DFT results

crystal & symmetry & case & method & enthalpy of formation [eV per atom] \\
\hline
Cs₃Sb₂I₆Cl₃ & #164 & - & HSEsol & -1.15 \\
YMnOsO₆ & #149 & - & r2SCAN+U & -2.24 \\
RbTa₂Se₄ & #187 & without spin polarization & DFT (PBE) & -0.99 \\
LuAgTe2 & P3m1 & - & vdW-DF-cx & -0.77 \\
GdNi₂Ge₂ & #139 & - & DFT (PBE) & -0.69 \\
KCoPt₃O₈ & #166 & - & r2SCAN meta-GGA & -0.94 \\
Gd(OH)S & P21/m & - & r2SCAN+rVV10 & -2.25 \\
Cu₄O₄F & #15 & - & r2SCAN meta-GGA & -0.84 \\
NaLuCdF₆ & #143 & - & PBE0 & -3.31 \\
KMn2F6 & Fm-3m & - & r2SCAN+U & -2.95 \\
Cu₂MnF₆ & #14 & - & r2SCAN+U & -2.21 \\
Ni15Al4Sn & P4/mmm & - & r2SCAN meta-GGA & -0.36 \\
TlPb2SbO4 & Pmm2 & - & r2SCAN+rVV10 & -1.23 \\
Rb6(O2)Br4 & C2/c & - & r2SCAN+rVV10 & -1.70 \\
SrB₂O₃F₂ & #19 & - & r2SCAN meta-GGA & -3.19 \\
LaAu₃O₆ & #164 & - & r2SCAN meta-GGA & -1.13 \\